Calculated properties

Task: estimate the PBE0 result for Ag6SiSO8 (I41/amd) (remark: doubtful).
Answer: calculated widest gap near the Fermi level 1.717 eV

Task: estimate the TM result for W(Se)⁰ (site 2 of 2) in W3NbS4Se4 (P-6m2) (cell size N_atoms = 36).
Answer: density of states within about 0.4 eV of the Fermi level 0.300 states/eV per atom